Relaxed structures from a DFT study of O on Si's site at the quadruple Shockley stacking fault (4,4) on (0001) in SiC (P63mc); 4H polytype

They can include metastable forms, forms that only their symmetry keeps from distorting, and reference structures, such as a clean host or a free molecule. Many lattices were held, and may come from another functional. Learned potentials proposed many of the starting structures, and made any amorphous part.

A periodic cell with the fault and a point defect at one site (144 C, 1 O and 143 Si atoms), relaxed in r2SCAN:
288
Lattice="9.2277 -5.3276 0 0 10.6552 0 0 0 30.1986" pbc="T T T"
Si 4.611 -2.659 0.008
Si 7.689 -2.665 0.007
Si 3.071 0.009 0.018
Si 6.15 0 0.009
Si 1.538 2.662 0.015
Si 4.595 2.657 0.025
Si 7.682 2.664 0.008
Si 0 5.328 0.008
Si 3.072 5.331 0.008
Si 6.145 5.327 0.008
Si 9.222 5.329 0.006
Si 1.533 7.997 0.007
C 4.617 -2.666 1.9
C 7.681 -2.666 1.9
C 3.076 -0.135 1.877
C 6.158 -0.004 1.902
C 9.224 0.01 1.9
C 1.41 2.74 1.869
C 4.705 2.718 1.902
C 7.688 2.664 1.901
C 3.073 5.339 1.901
C 6.147 5.331 1.901
C 9.217 5.325 1.899
C 1.53 7.991 1.9
Si 9.22 -3.562 2.528
Si 4.627 -0.887 2.532
Si 7.695 -0.891 2.522
Si 6.158 1.761 2.537
Si 9.224 1.779 2.524
Si 7.681 4.438 2.522
Si 1.542 4.455 2.53
Si 4.601 4.456 2.537
Si 3.073 7.114 2.522
Si 6.149 7.104 2.524
Si 1.521 9.771 2.53
O 3.116 1.79 2.827
C 9.226 -3.551 4.409
C 6.154 -3.55 4.412
C 4.62 -0.89 4.412
C 7.694 -0.888 4.41
C 3.094 1.784 4.352
C 6.162 1.776 4.415
C 1.539 4.447 4.411
C 7.688 4.441 4.41
C 4.617 4.45 4.415
C 0.002 7.106 4.412
C 3.077 7.11 4.41
C 1.536 9.767 4.41
Si 7.689 -4.44 5.042
Si 3.077 -1.772 5.039
Si 6.158 -1.775 5.043
Si 1.534 0.887 5.014
Si 4.633 0.882 5.027
Si 7.697 0.887 5.045
Si 0.003 3.554 5.039
Si 3.079 3.57 5.024
Si 6.153 3.554 5.041
Si 9.225 3.554 5.043
Si 1.541 6.223 5.043
Si 4.615 6.225 5.045
C 7.692 -4.439 6.934
C 3.078 -1.774 6.931
C 6.155 -1.774 6.935
C 1.548 0.894 6.913
C 4.612 0.892 6.921
C 7.692 0.889 6.935
C 3.078 3.548 6.92
C 0.002 3.554 6.931
C 6.154 3.554 6.933
C 1.54 6.218 6.934
C 4.615 6.219 6.935
C 0.001 8.882 6.934
Si 6.154 -3.55 7.56
Si 1.541 -0.884 7.551
Si 4.615 -0.886 7.554
Si 7.692 -0.886 7.559
Si 0.004 1.778 7.551
Si 3.079 1.778 7.552
Si 6.153 1.778 7.555
Si 1.539 4.44 7.554
Si 4.615 4.441 7.554
Si 7.691 4.442 7.559
Si 0.002 7.106 7.56
Si 3.077 7.106 7.56
C 6.153 -3.551 9.445
C 1.539 -0.885 9.44
C 4.615 -0.886 9.442
C 7.691 -0.888 9.445
C 0.003 1.776 9.44
C 3.077 1.777 9.439
C 6.151 1.776 9.442
C 1.54 4.44 9.441
C 4.613 4.44 9.442
C 7.69 4.44 9.445
C 0.001 7.105 9.446
C 3.076 7.105 9.445
Si 4.615 -2.662 10.072
Si 7.692 -2.664 10.07
Si 0.001 0.001 10.07
Si 3.076 0.002 10.069
Si 6.152 0.001 10.071
Si 1.539 2.664 10.069
Si 4.614 2.664 10.07
Si 7.689 2.664 10.072
Si 0.001 5.328 10.071
Si 3.076 5.328 10.071
Si 6.151 5.328 10.071
Si 1.538 7.994 10.071
C 4.613 -2.663 11.959
C 7.69 -2.664 11.958
C -0.001 0 11.958
C 3.075 0 11.957
C 6.151 0 11.958
C 1.537 2.664 11.957
C 4.613 2.663 11.958
C 7.688 2.663 11.959
C -0.001 5.327 11.959
C 3.075 5.327 11.958
C 6.15 5.327 11.959
C 1.537 7.992 11.958
Si 3.075 -1.775 12.585
Si 6.151 -1.776 12.585
Si 1.537 0.888 12.585
Si 4.613 0.888 12.585
Si 7.689 0.887 12.586
Si -0.001 3.551 12.585
Si 3.075 3.551 12.585
Si 6.15 3.551 12.586
Si 9.226 3.552 12.585
Si 1.537 6.216 12.585
Si 4.612 6.215 12.585
Si 7.689 6.215 12.585
C 6.15 -1.777 14.472
C 9.225 -1.776 14.472
C 1.536 0.887 14.472
C 4.611 0.887 14.472
C 7.687 0.887 14.473
C 3.073 3.551 14.472
C 6.149 3.551 14.472
C 9.225 3.551 14.472
C 1.536 6.215 14.472
C 4.611 6.215 14.472
C 7.687 6.215 14.472
C 3.073 8.879 14.472
Si 9.225 -3.552 15.104
Si 4.611 -0.889 15.104
Si 7.687 -0.889 15.105
Si 3.073 1.775 15.104
Si 6.149 1.775 15.104
Si 9.225 1.775 15.104
Si 1.535 4.439 15.104
Si 4.611 4.439 15.104
Si 7.687 4.439 15.104
Si 3.073 7.103 15.105
Si 6.149 7.103 15.104
Si 1.535 9.767 15.104
C 9.224 -3.552 16.997
C 4.611 -0.888 16.997
C 7.686 -0.889 16.997
C 3.072 1.775 16.997
C 6.149 1.775 16.997
C 9.225 1.775 16.997
C 1.535 4.439 16.997
C 4.611 4.439 16.997
C 7.686 4.439 16.997
C 3.072 7.103 16.997
C 6.149 7.103 16.997
C 1.535 9.767 16.997
Si 6.148 -1.777 17.623
Si 9.224 -1.776 17.623
Si 1.534 0.887 17.623
Si 4.61 0.887 17.623
Si 7.686 0.887 17.623
Si 3.073 3.551 17.623
Si 6.148 3.551 17.623
Si 9.224 3.551 17.623
Si 1.534 6.215 17.623
Si 4.61 6.215 17.623
Si 7.687 6.215 17.623
Si 3.073 8.879 17.623
C 6.148 -1.776 19.51
C 9.224 -1.776 19.51
C 1.534 0.888 19.509
C 4.61 0.888 19.51
C 7.686 0.888 19.51
C 3.072 3.552 19.51
C 6.148 3.552 19.51
C 9.224 3.551 19.51
C 1.535 6.215 19.51
C 4.61 6.215 19.51
C 7.686 6.215 19.51
C 3.072 8.879 19.51
Si 7.686 -2.664 20.138
Si 3.072 0 20.137
Si 6.148 0 20.138
Si 9.224 0 20.138
Si 1.534 2.664 20.137
Si 4.61 2.664 20.137
Si 7.686 2.664 20.137
Si 3.072 5.327 20.138
Si 6.148 5.327 20.138
Si 9.224 5.327 20.137
Si 1.534 7.991 20.138
Si 4.61 7.991 20.137
C 7.686 -2.663 22.025
C 3.072 0 22.025
C 6.148 0.001 22.025
C 9.224 0 22.025
C 1.534 2.664 22.025
C 4.61 2.664 22.024
C 7.686 2.664 22.025
C 3.072 5.328 22.025
C 6.148 5.328 22.025
C 9.224 5.328 22.025
C 1.535 7.992 22.025
C 4.611 7.992 22.025
Si 9.224 -3.551 22.652
Si 4.61 -0.887 22.652
Si 7.686 -0.887 22.652
Si 3.072 1.776 22.651
Si 6.148 1.777 22.652
Si 9.224 1.776 22.652
Si 1.534 4.44 22.652
Si 4.61 4.44 22.652
Si 7.686 4.44 22.652
Si 3.073 7.104 22.652
Si 6.148 7.104 22.652
Si 1.534 9.768 22.652
C 9.224 -3.551 24.539
C 4.61 -0.887 24.539
C 7.686 -0.887 24.539
C 3.072 1.777 24.538
C 6.148 1.777 24.539
C 9.223 1.777 24.539
C 1.534 4.441 24.539
C 4.61 4.441 24.539
C 7.686 4.44 24.539
C 3.073 7.105 24.539
C 6.148 7.104 24.539
C 1.534 9.768 24.539
Si 3.072 -1.775 25.172
Si 6.148 -1.775 25.171
Si 9.224 -1.775 25.171
Si 1.535 0.889 25.17
Si 4.61 0.889 25.171
Si 7.685 0.889 25.172
Si 3.072 3.552 25.171
Si 6.148 3.552 25.172
Si 9.224 3.553 25.171
Si 1.534 6.217 25.171
Si 4.61 6.216 25.172
Si 7.686 6.216 25.171
C 3.072 -1.774 27.064
C 6.148 -1.775 27.064
C 9.225 -1.775 27.063
C 1.535 0.89 27.062
C 4.61 0.889 27.064
C 7.684 0.89 27.065
C 3.072 3.552 27.063
C 6.147 3.553 27.065
C 9.224 3.553 27.063
C 1.534 6.218 27.063
C 4.61 6.216 27.065
C 7.686 6.216 27.063
Si 9.225 -3.552 27.688
Si 1.534 -0.885 27.689
Si 4.611 -0.886 27.69
Si 7.687 -0.887 27.689
Si 3.072 1.777 27.686
Si 6.146 1.777 27.693
Si 9.224 1.777 27.689
Si 1.536 4.442 27.688
Si 4.609 4.439 27.692
Si 7.685 4.441 27.689
Si 3.072 7.106 27.69
Si 6.148 7.104 27.689
C 9.225 -3.554 29.572
C 1.532 -0.883 29.574
C 4.612 -0.883 29.575
C 7.689 -0.888 29.576
C 3.069 1.776 29.584
C 6.142 1.775 29.581
C 9.223 1.778 29.574
C 1.539 4.442 29.573
C 4.605 4.437 29.581
C 7.683 4.44 29.576
C 3.072 7.108 29.576
C 6.148 7.104 29.574

A periodic cell with the fault and a point defect at one site (144 C, 1 O and 143 Si atoms), relaxed in r2SCAN:
288
Lattice="9.2277 -5.3276 0 0 10.6552 0 0 0 30.1986" pbc="T T T"
Si 9.225 -5.309 0.016
Si 4.61 -2.64 0.014
Si 7.691 -2.648 0.01
Si 6.154 0.019 0.016
Si 1.529 2.694 0.006
Si 4.622 2.694 0.006
Si 7.688 2.68 0.01
Si 0.003 5.348 0.007
Si 3.076 5.348 0.002
Si 6.148 5.348 0.007
Si 1.542 8.016 0.014
Si 3.076 0.071 0.074
C 1.361 2.771 1.834
C 4.789 2.77 1.834
C 9.221 -5.321 1.909
C 7.674 -2.655 1.902
C 4.605 -2.644 1.906
C 6.158 0.006 1.909
C 9.226 0.027 1.898
C 7.704 2.673 1.902
C 3.076 5.348 1.894
C 6.153 5.354 1.898
C 1.547 8.011 1.906
C 3.076 0.043 2.045
Si 9.216 -3.551 2.529
Si 6.145 -3.538 2.527
Si 7.698 -0.883 2.524
Si 6.163 1.776 2.529
Si 7.681 4.445 2.523
Si 1.544 4.455 2.517
Si 4.608 4.455 2.517
Si 0.006 7.117 2.527
Si 3.076 7.114 2.526
Si 4.64 -0.884 2.56
Si 1.512 9.771 2.56
O 3.076 1.475 2.751
C 3.076 1.647 4.339
C 9.223 -3.572 4.412
C 4.631 -0.925 4.431
C 7.694 -0.907 4.412
C 6.156 1.756 4.412
C 1.539 4.419 4.398
C 4.613 4.419 4.398
C 7.685 4.421 4.412
C 0.001 7.083 4.414
C 3.076 7.087 4.411
C 6.15 7.083 4.414
C 1.521 9.73 4.431
Si 1.513 0.841 5.036
Si 4.639 0.841 5.036
Si 7.694 0.866 5.043
Si 0.003 3.531 5.036
Si 3.076 3.501 4.96
Si 6.149 3.531 5.036
Si 1.542 6.194 5.041
Si 4.61 6.194 5.041
Si 7.685 6.194 5.043
Si 3.076 8.855 5.05
Si 6.165 -1.805 5.053
Si 9.215 3.523 5.053
C 6.156 -1.799 6.941
C 1.538 0.866 6.927
C 4.614 0.866 6.927
C 7.69 0.866 6.935
C 0 3.53 6.929
C 3.076 3.504 6.882
C 6.152 3.531 6.929
C 9.224 3.528 6.941
C 1.54 6.192 6.932
C 4.612 6.192 6.932
C 7.689 6.194 6.935
C 3.076 8.857 6.939
Si 3.076 1.75 7.549
Si 1.543 4.41 7.539
Si 4.609 4.41 7.539
Si 9.227 -3.571 7.556
Si 4.615 -0.911 7.56
Si 7.692 -0.909 7.561
Si 6.153 1.756 7.556
Si 7.687 4.419 7.561
Si 0.001 7.08 7.561
Si 3.076 7.08 7.56
Si 6.151 7.08 7.561
Si 1.536 9.744 7.56
C 4.615 -0.905 9.445
C 7.692 -0.907 9.446
C 0 1.757 9.443
C 3.076 1.757 9.438
C 6.152 1.757 9.443
C 1.543 4.417 9.432
C 4.609 4.418 9.432
C 7.688 4.421 9.446
C 0.001 7.084 9.446
C 3.076 7.085 9.446
C 6.151 7.084 9.446
C 1.537 9.75 9.445
Si 7.69 -2.682 10.072
Si 3.076 -0.017 10.071
Si 6.153 -0.017 10.072
Si 1.539 2.645 10.068
Si 4.613 2.645 10.068
Si 7.69 2.645 10.072
Si 0.004 5.308 10.069
Si 3.076 5.308 10.068
Si 6.148 5.308 10.069
Si 9.226 5.31 10.072
Si 1.538 7.974 10.073
Si 4.614 7.974 10.073
C 7.69 -2.677 11.959
C 3.076 -0.012 11.958
C 6.153 -0.013 11.959
C 1.539 2.651 11.957
C 4.614 2.651 11.957
C 7.69 2.65 11.96
C 0.003 5.313 11.957
C 3.076 5.314 11.957
C 6.15 5.313 11.957
C 1.538 7.979 11.96
C 4.614 7.979 11.96
C 0 10.642 11.96
Si 6.152 -1.788 12.587
Si 1.538 0.876 12.586
Si 4.614 0.876 12.586
Si 7.691 0.875 12.586
Si 0.001 3.539 12.586
Si 3.076 3.54 12.585
Si 6.151 3.539 12.586
Si 1.539 6.203 12.586
Si 4.613 6.203 12.586
Si 7.689 6.203 12.585
Si 0 8.867 12.587
Si 3.076 8.868 12.587
C 6.152 -1.783 14.473
C 1.538 0.881 14.473
C 4.614 0.88 14.473
C 7.691 0.88 14.473
C 0 3.544 14.473
C 3.076 3.544 14.472
C 6.152 3.544 14.473
C 1.538 6.208 14.473
C 4.614 6.208 14.473
C 7.689 6.208 14.473
C 0 8.872 14.473
C 3.076 8.872 14.473
Si 4.614 -0.894 15.106
Si 7.69 -0.895 15.105
Si 0 1.769 15.105
Si 3.076 1.769 15.105
Si 6.152 1.769 15.105
Si 1.538 4.433 15.105
Si 4.614 4.433 15.105
Si 7.69 4.433 15.105
Si 0 7.097 15.106
Si 3.076 7.097 15.105
Si 6.152 7.097 15.105
Si 1.538 9.761 15.106
C 4.614 -0.89 16.998
C 7.69 -0.89 16.998
C 0 1.774 16.998
C 3.076 1.774 16.998
C 6.152 1.773 16.998
C 1.538 4.437 16.998
C 4.614 4.438 16.998
C 7.69 4.437 16.998
C 0 7.101 16.998
C 3.076 7.101 16.998
C 6.152 7.101 16.998
C 1.538 9.765 16.998
Si 6.152 -1.777 17.624
Si 1.538 0.886 17.624
Si 4.614 0.887 17.624
Si 7.69 0.886 17.624
Si 0 3.55 17.624
Si 3.076 3.55 17.624
Si 6.152 3.55 17.624
Si 1.538 6.214 17.625
Si 4.614 6.214 17.625
Si 7.69 6.214 17.624
Si 0 8.878 17.624
Si 3.076 8.878 17.624
C 7.69 -4.437 19.512
C 3.076 -1.773 19.511
C 6.152 -1.773 19.512
C 1.538 0.891 19.512
C 4.614 0.891 19.512
C 7.69 0.891 19.512
C 0 3.555 19.512
C 3.076 3.555 19.511
C 6.152 3.555 19.512
C 1.538 6.219 19.512
C 4.614 6.219 19.512
C 0 8.882 19.512
Si 4.614 -2.66 20.14
Si 7.69 -2.66 20.14
Si 0 0.004 20.14
Si 3.076 0.004 20.14
Si 6.152 0.004 20.14
Si 1.538 2.668 20.14
Si 4.614 2.668 20.14
Si 7.69 2.668 20.14
Si 0 5.332 20.14
Si 3.076 5.332 20.14
Si 6.152 5.332 20.14
Si 1.538 7.995 20.14
C 4.614 -2.655 22.027
C 7.69 -2.656 22.027
C 0 0.008 22.027
C 3.076 0.008 22.027
C 6.151 0.008 22.028
C 1.538 2.672 22.027
C 4.614 2.672 22.027
C 7.689 2.672 22.027
C -0.001 5.336 22.028
C 3.076 5.336 22.027
C 6.152 5.336 22.028
C 1.538 8 22.027
Si 6.152 -3.542 22.655
Si 1.538 -0.879 22.656
Si 4.614 -0.879 22.655
Si 7.689 -0.88 22.655
Si 0 1.784 22.655
Si 3.076 1.784 22.654
Si 6.151 1.784 22.655
Si 1.538 4.449 22.654
Si 4.614 4.449 22.654
Si 7.69 4.448 22.655
Si 0 7.113 22.655
Si 3.076 7.113 22.655
C 6.151 -3.537 24.542
C 1.539 -0.874 24.543
C 4.613 -0.874 24.543
C 7.688 -0.876 24.543
C 0 1.788 24.542
C 3.076 1.788 24.541
C 6.151 1.788 24.542
C 1.538 4.453 24.541
C 4.614 4.453 24.541
C 7.691 4.452 24.542
C 0 7.119 24.542
C 3.076 7.119 24.541
Si 7.688 -4.426 25.173
Si 3.076 -1.76 25.178
Si 6.149 -1.76 25.179
Si 1.539 0.901 25.176
Si 4.613 0.901 25.176
Si 7.691 0.901 25.173
Si -0.001 3.565 25.173
Si 3.076 3.564 25.172
Si 6.152 3.565 25.173
Si 1.538 6.231 25.172
Si 4.613 6.231 25.172
Si 0.003 8.895 25.179
C 7.686 -4.422 27.064
C 3.076 -1.755 27.074
C 6.146 -1.753 27.076
C 9.227 -1.76 27.065
C 1.539 0.906 27.07
C 4.612 0.906 27.07
C 7.693 0.905 27.064
C 3.076 3.568 27.064
C 6.153 3.568 27.065
C 1.539 6.236 27.062
C 4.612 6.236 27.062
C 0.006 8.902 27.076
Si 6.149 -3.532 27.692
Si 9.224 -3.537 27.688
Si 1.545 -0.863 27.709
Si 4.606 -0.863 27.709
Si 7.69 -0.87 27.693
Si 3.076 1.795 27.694
Si 6.155 1.791 27.689
Si 1.538 4.46 27.684
Si 4.613 4.46 27.684
Si 7.689 4.458 27.693
Si 0.003 7.123 27.692
Si 3.076 7.122 27.692
C 6.148 -3.528 29.577
C 9.223 -3.539 29.568
C 1.552 -0.853 29.611
C 4.599 -0.854 29.611
C 7.691 -0.87 29.579
C 3.076 1.811 29.594
C 6.156 1.788 29.568
C 1.54 4.468 29.563
C 4.612 4.468 29.563
C 7.688 4.458 29.579
C 0.004 7.127 29.577
C 3.076 7.127 29.578

A periodic cell with the fault and a point defect at one site (144 C, 1 O and 143 Si atoms), relaxed in r2SCAN:
288
Lattice="9.2277 -5.3276 0 0 10.6552 0 0 0 30.1986" pbc="T T T"
Si 4.606 -2.653 0.007
Si 7.69 -2.664 0.003
Si 6.15 0.006 0.004
Si 4.628 2.672 0.002
Si 7.687 2.656 0.008
Si 0.006 5.315 0.007
Si 3.08 5.323 0.004
Si 6.143 5.329 0.008
Si 9.215 5.32 0.001
Si 1.538 7.992 0.003
C 4.788 2.765 1.832
C 7.701 -2.66 1.897
C 4.591 -2.608 1.901
C 6.157 0.008 1.898
C 2.975 0.104 1.882
C 1.577 2.525 1.882
C 7.714 2.647 1.902
C 0.036 5.28 1.901
C 3.085 5.328 1.898
C 9.198 5.311 1.896
C 6.149 5.357 1.902
C 1.547 8 1.897
O 2.801 1.618 2.365
Si 9.212 -3.589 2.533
Si 6.145 -3.521 2.525
Si 7.698 -0.89 2.526
Si 4.588 -0.804 2.534
Si 6.158 1.777 2.533
Si 1.598 4.376 2.534
Si 4.617 4.445 2.533
Si 7.671 4.429 2.524
Si 0.023 7.083 2.525
Si 3.077 7.112 2.526
Si 1.498 9.773 2.533
C 9.224 -3.558 4.412
C 6.15 -3.542 4.41
C 4.608 -0.874 4.412
C 7.694 -0.888 4.411
C 6.161 1.776 4.418
C 1.547 4.428 4.412
C 4.618 4.449 4.418
C 7.685 4.437 4.412
C 0.007 7.098 4.41
C 3.078 7.107 4.411
C 1.531 9.768 4.412
C 3.075 1.776 4.625
Si 3.072 -1.77 5.043
Si 6.151 -1.769 5.04
Si 4.629 0.892 5.05
Si 7.695 0.888 5.046
Si 0.003 3.547 5.043
Si 9.224 3.548 5.043
Si 3.086 3.564 5.05
Si 6.151 3.552 5.048
Si 1.543 6.212 5.04
Si 4.616 6.221 5.046
Si 7.684 6.215 5.043
Si 1.526 0.881 5.055
C 3.075 -1.773 6.936
C 6.152 -1.773 6.934
C 7.694 0.888 6.937
C 9.226 3.55 6.936
C 0.002 3.55 6.936
C 6.152 3.552 6.941
C 1.539 6.215 6.934
C 4.615 6.22 6.937
C 7.687 6.216 6.936
C 1.527 0.882 6.954
C 4.624 0.886 6.952
C 3.079 3.562 6.952
Si 9.223 -3.552 7.567
Si 6.151 -3.549 7.562
Si 4.615 -0.888 7.565
Si 7.691 -0.887 7.561
Si 3.076 1.776 7.557
Si 6.157 1.777 7.567
Si 1.538 4.442 7.565
Si 4.617 4.445 7.567
Si 7.69 4.44 7.563
Si 0.002 7.102 7.562
Si 3.076 7.105 7.561
Si 1.535 9.765 7.567
C 6.152 -3.55 9.449
C 7.689 -0.888 9.448
C 3.076 1.776 9.449
C 7.691 4.441 9.449
C 0.001 7.104 9.449
C 3.076 7.103 9.448
C 9.225 -3.55 9.453
C 4.614 -0.889 9.451
C 6.154 1.777 9.453
C 1.537 4.44 9.451
C 4.616 4.442 9.453
C 1.538 9.765 9.453
Si 4.613 -2.664 10.077
Si 7.689 -2.663 10.078
Si 0 0 10.077
Si 3.076 0.001 10.076
Si 6.152 0 10.076
Si 1.538 2.664 10.076
Si 4.613 2.664 10.076
Si 7.691 2.665 10.077
Si -0.001 5.328 10.077
Si 3.076 5.328 10.076
Si 6.153 5.329 10.077
Si 1.538 7.99 10.078
C 4.614 -2.664 11.964
C 7.689 -2.663 11.965
C 0 0 11.964
C 3.076 0 11.964
C 6.152 0 11.964
C 1.537 2.664 11.964
C 4.614 2.664 11.964
C 7.69 2.664 11.964
C -0.001 5.328 11.964
C 3.076 5.328 11.964
C 6.152 5.328 11.964
C 1.538 7.991 11.965
Si 7.69 -4.439 12.59
Si 3.076 -1.776 12.59
Si 6.151 -1.776 12.59
Si 1.538 0.888 12.59
Si 4.613 0.888 12.589
Si 7.689 0.888 12.59
Si 0 3.552 12.59
Si 3.076 3.552 12.589
Si 6.152 3.552 12.589
Si 1.538 6.215 12.59
Si 4.614 6.215 12.59
Si 0 8.879 12.59
C 7.689 -4.44 14.476
C 3.075 -1.776 14.476
C 6.151 -1.776 14.476
C 1.538 0.887 14.476
C 4.613 0.887 14.476
C 7.689 0.887 14.476
C -0.001 3.551 14.476
C 3.075 3.551 14.476
C 6.151 3.551 14.476
C 1.537 6.215 14.476
C 4.613 6.215 14.476
C 0 8.879 14.476
Si 6.151 -3.552 15.107
Si 1.537 -0.888 15.107
Si 4.613 -0.889 15.107
Si 7.689 -0.889 15.107
Si -0.001 1.775 15.107
Si 3.075 1.775 15.107
Si 6.151 1.775 15.107
Si 1.537 4.439 15.107
Si 4.613 4.439 15.107
Si 7.689 4.439 15.107
Si -0.001 7.103 15.107
Si 3.075 7.103 15.107
C 4.613 -0.889 16.999
C 7.689 -0.889 16.999
C -0.001 1.775 16.999
C 3.075 1.775 16.999
C 6.151 1.775 16.999
C 9.227 1.775 16.999
C 1.537 4.438 16.999
C 4.613 4.439 16.999
C 7.689 4.438 16.999
C 3.075 7.102 16.999
C 6.151 7.102 16.999
C 1.537 9.766 16.999
Si 6.151 -1.777 17.623
Si 9.227 -1.777 17.623
Si 1.537 0.887 17.623
Si 4.613 0.887 17.623
Si 7.689 0.887 17.623
Si 3.075 3.551 17.623
Si 6.151 3.551 17.623
Si 9.227 3.551 17.623
Si 1.537 6.214 17.623
Si 4.613 6.214 17.623
Si 7.689 6.214 17.623
Si 3.075 8.878 17.623
C 6.151 -1.778 19.51
C 9.226 -1.777 19.51
C 1.537 0.886 19.51
C 4.613 0.886 19.51
C 7.688 0.886 19.51
C 3.075 3.55 19.51
C 6.151 3.55 19.51
C 9.227 3.55 19.51
C 1.537 6.214 19.51
C 4.613 6.214 19.51
C 7.689 6.214 19.51
C 3.075 8.878 19.51
Si 7.689 -2.665 20.136
Si 3.075 -0.002 20.136
Si 6.151 -0.002 20.136
Si 9.226 -0.002 20.136
Si 1.537 2.662 20.136
Si 4.613 2.662 20.136
Si 7.689 2.662 20.136
Si 3.074 5.326 20.136
Si 6.151 5.326 20.136
Si 9.227 5.326 20.136
Si 1.537 7.99 20.136
Si 4.613 7.99 20.136
C 7.688 -2.666 22.023
C 3.074 -0.002 22.023
C 6.15 -0.002 22.023
C 9.226 -0.002 22.023
C 1.536 2.662 22.023
C 4.613 2.662 22.023
C 7.689 2.662 22.023
C 3.074 5.326 22.023
C 6.151 5.326 22.023
C 9.226 5.326 22.023
C 1.537 7.99 22.023
C 4.612 7.989 22.023
Si 9.226 -3.553 22.649
Si 4.612 -0.89 22.649
Si 7.688 -0.89 22.649
Si 3.074 1.774 22.648
Si 6.151 1.774 22.648
Si 9.227 1.774 22.649
Si 1.536 4.438 22.649
Si 4.613 4.438 22.648
Si 7.688 4.438 22.649
Si 3.074 7.102 22.649
Si 6.151 7.102 22.649
Si 1.536 9.765 22.649
C 9.225 -3.553 24.536
C 4.612 -0.89 24.535
C 7.688 -0.89 24.536
C 3.074 1.774 24.534
C 6.151 1.774 24.534
C 1.536 4.438 24.535
C 4.613 4.439 24.534
C 7.688 4.438 24.535
C -0.001 7.102 24.536
C 3.074 7.102 24.536
C 6.15 7.103 24.536
C 1.536 9.765 24.536
Si 6.15 -1.777 25.169
Si 9.226 -1.778 25.168
Si 1.536 0.886 25.165
Si 4.613 0.886 25.163
Si 7.69 0.886 25.166
Si 6.15 3.55 25.165
Si 9.225 3.549 25.167
Si 3.074 3.551 25.163
Si 1.537 6.213 25.169
Si 4.613 6.215 25.166
Si 7.687 6.213 25.167
Si 3.074 8.877 25.168
C 6.149 -1.775 27.063
C 9.226 -1.779 27.061
C 1.537 0.887 27.057
C 4.614 0.886 27.053
C 7.691 0.885 27.057
C 6.149 3.549 27.056
C 9.223 3.548 27.06
C 3.075 3.552 27.053
C 1.537 6.212 27.063
C 4.612 6.218 27.057
C 7.685 6.213 27.06
C 3.073 8.878 27.061
Si 9.223 -3.557 27.68
Si 4.609 -0.886 27.685
Si 7.688 -0.889 27.686
Si 3.079 1.777 27.669
Si 6.153 1.772 27.679
Si 9.227 1.772 27.687
Si 1.538 4.434 27.685
Si 4.612 4.442 27.678
Si 7.684 4.436 27.685
Si 3.075 7.102 27.686
Si 6.148 7.104 27.687
Si 1.532 9.765 27.68
C 9.223 -3.559 29.564
C 6.147 -3.547 29.576
C 4.604 -0.879 29.577
C 7.689 -0.889 29.574
C 3.087 1.782 29.555
C 6.156 1.77 29.557
C 1.541 4.427 29.577
C 4.611 4.447 29.557
C 7.68 4.434 29.573
C 0.002 7.097 29.576
C 3.075 7.103 29.574
C 1.529 9.767 29.564
Si 3.058 0.023 30.178
Si 1.549 2.637 30.178
